Calculated properties

Sn<sub>2</sub>PbGe<sub>3</sub>Si<sub>4</sub> (Pm)
functional: DFT (PBE)
ΔE<sub>mix</sub> vs. Cm Sn<sub>3</sub>Ge<sub>3</sub>Si<sub>4</sub> and Cm Pb<sub>3</sub>Ge<sub>3</sub>Si<sub>4</sub>: 0.776 meV per atom